Calculated properties

transition-state theory with Eckart tunneling on ωB97M-V//ωB97X-D3(BJ) run on gas-phase metathesis of SiH3N(CH3)2 with Ga(CH3)3 yielding SiH2(CH3)(N(CH3)2) and GaH(CH3)2 (remark: not checked against measurements) finished: log10 P_rxn (per collision, T = 100 °C, high-pressure limit) = -17.9, log10 P_rxn (per collision, T = 200 °C, high-pressure limit) = -15.5, log10 P_rxn (per collision, T = 300 °C, high-pressure limit) = -13.9, log10 P_rxn (per collision, T = 400 °C, high-pressure limit) = -12.8
transition-state theory with Eckart tunneling on ωB97M-V//ωB97X-D3(BJ) run on the gas-phase protolysis Sc(MeCp)3 + N2H4 → Sc(NH2NH)(MeCp)2 + MeCpH, MeCpH: 1-methylcyclopentadiene (remark: this method missed its lab check on rates) finished: log10 P_rxn (per collision, T = 100 °C, high-pressure limit) = -9.1, log10 P_rxn (per collision, T = 200 °C, high-pressure limit) = -8.5, log10 P_rxn (per collision, T = 300 °C, high-pressure limit) = -8.0, log10 P_rxn (per collision, T = 400 °C, high-pressure limit) = -7.6
transition-state theory with Eckart tunneling on ωB97M-V//ωB97X-D3(BJ) run on the gas-phase protolysis Al(C2H5)3 + CH3CH2OH → Al(CH3CH2O)(C2H5)2 + C2H6 (remark: this method missed its lab check on rates; overstated, as the saddle lies below the reactants) finished: log10 P_rxn (per collision, T = 100 °C, high-pressure limit) = -2.7, log10 P_rxn (per collision, T = 200 °C, high-pressure limit) = -3.4, log10 P_rxn (per collision, T = 300 °C, high-pressure limit) = -3.8, log10 P_rxn (per collision, T = 400 °C, high-pressure limit) = -4.1
transition-state theory with Eckart tunneling on ωB97M-V//ωB97X-D3(BJ) (ωB97X-V for some structures) run on vapor-phase oxidative addition (OA) step RuCl2(CO)2 + SiH2Cl2 → Ru(SiH2Cl)Cl3(CO)2 (remark: this method missed its lab check on rates; a lower saddle may exist; needs a change of spin, so may be far slower; may be far slower at low pressure; a path in another spin may be far faster) finished: log_10 P_rxn per collision (triplet PES, T = 100 °C, high-pressure limit) = -24.9, log_10 P_rxn per collision (triplet PES, T = 200 °C, high-pressure limit) = -20.7, log_10 P_rxn per collision (triplet PES, T = 300 °C, high-pressure limit) = -17.9, log_10 P_rxn per collision (triplet PES, T = 400 °C, high-pressure limit) = -15.9
transition-state theory with Eckart tunneling on ωB97M-V//ωB97X-D3(BJ) run on gas-phase protolysis Ti(CH3)2Cp2 + CH3OH → Ti(CH3O)(CH3)Cp2 + CH4 (remark: this method missed its lab check on rates) finished: log10 P_rxn (per collision, T = 100 °C, high-pressure limit) = -16.6, log10 P_rxn (per collision, T = 200 °C, high-pressure limit) = -14.4, log10 P_rxn (per collision, T = 300 °C, high-pressure limit) = -13.0, log10 P_rxn (per collision, T = 400 °C, high-pressure limit) = -11.9
transition-state theory with Eckart tunneling on ωB97M-V//ωB97X-D3(BJ) run on gas-phase silylation MoHCp(CO)3 + SiH4 → MoH(SiH3)(CO)3 + CpH (remark: not checked against measurements; a lower saddle may exist) finished: log10 P_rxn (per collision, T = 100 °C, high-pressure limit) = -34.5, log10 P_rxn (per collision, T = 200 °C, high-pressure limit) = -28.0, log10 P_rxn (per collision, T = 300 °C, high-pressure limit) = -23.7, log10 P_rxn (per collision, T = 400 °C, high-pressure limit) = -20.7
transition-state theory with Eckart tunneling on ωB97M-V//ωB97X-D3(BJ) run on the gas-phase oxidative addition IrCl3 + SiH2Cl2 → Ir(SiH2Cl)Cl4 (remark: this method missed its lab check on rates; overstated, as the saddle lies below the reactants; may be far slower at low pressure; strong spin-orbit coupling is left out) finished: log10 P_rxn (per collision, T = 100 °C, high-pressure limit) = -5.9, log10 P_rxn (per collision, T = 200 °C, high-pressure limit) = -5.9, log10 P_rxn (per collision, T = 300 °C, high-pressure limit) = -5.9, log10 P_rxn (per collision, T = 400 °C, high-pressure limit) = -5.9
transition-state theory with Eckart tunneling on ωB97M-V//ωB97X-D3(BJ) run on gas-phase abstraction Cu(P(CH3)3)Cp + CH3 → Cu(P(CH2)(CH3)2)Cp + CH4 (remark: not checked against measurements) finished: log10 P_rxn (per collision, T = 100 °C, high-pressure limit) = -10.1, log10 P_rxn (per collision, T = 200 °C, high-pressure limit) = -9.1, log10 P_rxn (per collision, T = 300 °C, high-pressure limit) = -8.3, log10 P_rxn (per collision, T = 400 °C, high-pressure limit) = -7.7